Calculated properties

1. AgAuSe3Te [P21/m]: HSE06 + SOC intrinsic σ/τ at room temperature 0.0053 ×10¹⁸ per Ω m s, intrinsic σ/τ at 600 K 0.22 ×10¹⁸ per Ω m s, intrinsic σ/τ at 900 K 1.1 ×10¹⁸ per Ω m s
2. O9P2Se2 [Cc]: r²SCAN (remark: signs depend on the cell's orientation) piezoelectric polarisation per unit strain, e31 0.11 C m⁻², piezoelectric polarisation per unit strain, e32 -1.06 C m⁻², piezoelectric polarisation per unit strain, e33 0.70 C m⁻², piezoelectric polarisation per unit strain, e35 -0.54 C m⁻²
3. NASICON-type O12P3RbSn2: r²SCAN (remark: without LO-TO splitting) maximum zone-center phonon frequency (no LO-TO splitting) 1207 cm-1
4. BaAuSeF [Cmme], electrons: r²SCAN + SOC 900 K Seebeck coefficient when doped to 1e+18 carriers per cubic centimeter -642 μV K⁻¹, 900 K Seebeck coefficient when doped to 1e+19 carriers per cubic centimeter -444 μV K⁻¹, 900 K Seebeck coefficient when doped to 1e+20 carriers per cubic centimeter -257 μV K⁻¹, 900 K Seebeck coefficient when doped to 1e+21 carriers per cubic centimeter -112 μV K⁻¹
5. LaRbS2 [R-3m]: HSE06 clamped-ion dielectric permittivity ε(∞) 4.22, RI 2.05, Δn 0.211, below-gap reflectance 0.119, electronic contribution to the polarizability 15.0 Å³ per formula unit
6. Cd2SeS [P3m1]: r²SCAN+rVV10 pressure coefficient of the highest-frequency mode 6.9 cm-1/GPa, mode gamma of the highest-energy phonon 1.50, γ_min for phonon modes with ω ≥ 50 cm-1 0.8, bulk modulus (K) 58 GPa
7. Al3C5Zr3 [P63/mmc], inner-shell 1s electrons of C atoms, reference: graphite, in space group 194: r²SCAN Fermi-level-referenced binding energy (BE) 281.97 eV, XPS binding energy shift -2.43 eV, core-level binding energy shift due to initial-state effects -1.38 eV, relaxation contribution to the binding energy shift -1.05 eV
8. AgHfO5V [C2/c]: r²SCAN (remark: has imaginary modes) most imaginary phonon frequency -48 cm-1, highest lattice vibrational frequency 952 cm-1
9. F5InSr [C2/c]: r²SCAN √⟨u²⟩ per Cartesian component for Sr at 298 K 0.089 Å, √⟨u²⟩ per Cartesian component for In at 298 K 0.074 Å, √⟨u²⟩ per Cartesian component for F at 298 K 0.102 Å
10. MgSn(SO4)2 [C2/m], electrons: HSE06 + SOC 300 K Seebeck coefficient when doped to 1e+18 carriers per cubic centimeter -618 μV K⁻¹, 300 K Seebeck coefficient when doped to 1e+19 carriers per cubic centimeter -421 μV K⁻¹, 300 K Seebeck coefficient when doped to 1e+20 carriers per cubic centimeter -231 μV K⁻¹, 300 K Seebeck coefficient when doped to 1e+21 carriers per cubic centimeter -84 μV K⁻¹
11. AlH6K2Li [R-3m]: r²SCAN vibrational frequency with the highest IR intensity 773 cm-1, IR intensity of the most intense mode 3267 km/mol, IR intensity summed over all modes 14979 km/mol, highest polar LO phonon frequency 1449 cm-1
12. cubic perovskite strontium metasilicate: r²SCAN clamped-ion dielectric permittivity ε(∞) 3.67, phonon contribution to the static permittivity 16.9, RI 1.92, Δn 0.000, below-gap reflectance 0.099, electronic contribution to the polarizability 5.50 Å³ per formula unit [experimental value: SrSiO3 (monoclinic): refractive index 1.637 (at 589 nm, larger of two listed indices)]
13. ThPd2Si2 [I4/mmm]: PBEsol + SOC plasma frequency along the a axis 4.2 eV, ωp (E ∥ c) 5.7 eV
14. BiFO6Ta2 [Imma]: r²SCAN per cent change in a-axis length for a unit-cell volume change of 1 per cent 0.26, relative change in lattice constant b (%) for a volume expansion of 1% 0.35, linear strain along c (%) per 1% increase in volume 0.39
15. strontium pyrovanadate [P-1], temp. 300 K: r²SCAN phonon frequency below which 50% of the heat is carried 49 cm-1, phonon frequency below which 90% of the heat is carried 197 cm-1
16. ZnIn2Te2S2 [P1], at 300 K: r²SCAN+rVV10 third-order force as a percentage of the second-order force for classical thermal displacements 20, percent 4-phonon contribution to τ⁻¹ of heat-carrying phonons 11, off-diagonal contribution to lattice thermal conductivity in percent 1